Computed values

HSE06 run on interfacial nitrogen impurity on silicon lattice sites, CoSi₂(001) on Si(001), with half a monolayer of cobalt, 1.69×10¹⁴ cm⁻² (remark: another sort of site lies lower; a lone dopant may differ; an idealized interface; the same calculation in r2SCAN failed its lab check) finished: n-type SBH = 0.61 eV, valence-band Schottky barrier = 0.55 eV
r²SCAN run on interface between a-Si₀.₇Al₀.₃O₁.₈₅ and GaN (remark: a learned potential made the glass) finished: mass density of the insulator = 2.286 g/cm³, ε_∞ of the gate dielectric = 2.199
r2SCAN+rVV10 run on Pu2C3-type Y₂C₃(110)/tetragonal BaS₃(001) stack finished: minimum interfacial distance = 2.61 angstrom, potential step due to the interface dipole = -1.27 eV
r²SCAN run on Nb₃Pt on a c-BN(110) substrate finished: specific interface energy γ_i = 3.72 J m-2
r2SCAN+rVV10 run on P63/mmc LiO(10-10) on Pmn21 Cu3AsS4(010) finished: W_sep = 0.27 J m-2, minimum interfacial distance = 2.48 angstrom, potential step due to the interface dipole = -1.34 eV
HSE06 run on interfacial carbon impurity on silicon lattice sites, TiSi(111) on Si(001), 1.12×10¹⁴ cm⁻² (remark: another sort of site lies lower; an idealized interface; the same calculation in r2SCAN failed its lab check) finished: site energy w.r.t. the main interface site (substitutional, bulk-like Si) = 1.04 eV, ΔE (substituting for Si in Si atomic layer 3, relative to the main interface site) = 0.20 eV, solute energy relative to the main interface site (Si site, second atomic layer on the Si side) = 0.02 eV, impurity energy on the Si sublattice in the first atomic plane of TiSi, referenced to the principal interfacial site = 0.00 eV, E(Si site, bulk TiSi) − E(main interface site) = 1.62 eV
r2SCAN+rVV10 run on Zr(0001) on NiSi(011) (MnP structure) (remark: this method failed its lab check) finished: W_sep = 4.09 J m-2, adhesion energy W_ad (capped at twice the metal's surface energy) = 3.90 J m-2, contact angle = 0 deg
r2SCAN+rVV10 run on I4/mmm Pt2Si(100) on Imma Zn2SnO4(001) [spinel (100)] (remark: this method failed a lab check: work of separation) finished: W_sep = 1.47 J m-2
r2SCAN+rVV10 with HSE06 band edges run on Pt(110) contact to α-In₂Se₃ monolayer (octahedral In down) (remark: this method failed a lab check: a barrier's change between two contacts, against spectra) finished: electron barrier height = -0.301 eV, hole barrier height = 1.839 eV
r2SCAN+rVV10 run on SiO₂(101) (P4₁2₁2)/hexagonal WC(112̄0) stack (remark: this method missed its lab check) finished: film material's bulk static relative permittivity normal to the interface = 4.01, bulk-crystal electronic permittivity of the film material in the film's out-of-plane direction = 2.25
r2SCAN with hybrid band edges run on interface between a-La₀.₉Ti₀.₁O₁.₅₅ and GaN (remark: a learned potential made the glass) finished: valence-edge offset (barrier for holes) = 0.11 eV
r2SCAN+rVV10 run on Na(110) in contact with TaN-terminated Ta₂N(1̄21̄1) finished: W_sep = 1.12 J m-2, adhesion energy W_ad (capped at twice the metal's surface energy) = 0.53 J m-2, contact angle = 0 deg, equilibrium interfacial distance d_0 = 2.62 angstrom
r2SCAN+rVV10 run on cubic SiGe(110)/loellingite FeAs₂(010) stack finished: W_sep = 1.57 J m-2, minimum interfacial distance = 2.37 angstrom, potential step due to the interface dipole = -0.24 eV
r²SCAN run on crystalline TaC/a-HfO₂ gate stack, with 2 interfacial O atoms per nm² (remark: a learned potential made the glass) finished: vacuum WF of the gate electrode with the dielectric removed = 5.495 eV, unrelaxed work of adhesion = 4.054 J m-2
r2SCAN+rVV10 with HSE06 band edges run on hexagonal NbN(101̄0)/cubic BAs(110) interface (remark: this method failed a lab check: a barrier's change between two metals on one substrate) finished: electron barrier height = 0.64 eV, hole barrier height = 1.12 eV
HSE06 run on substitutional In on the Si site at the type-B NiSi₂/Si(111) interface, 1.95×10¹⁴ cm⁻² (remark: an idealized interface; the same calculation in r2SCAN failed its lab check) finished: E(impurity at interface) − E(impurity in bulk Si) = -1.02 eV, interface segregation energy with respect to a bulk-like site in NiSi₂ = 0.00 eV, relative solute energy in bulk NiSi₂ (solute in bulk Si taken as zero) = -1.02 eV, change in electron barrier height upon doping = 0.07 eV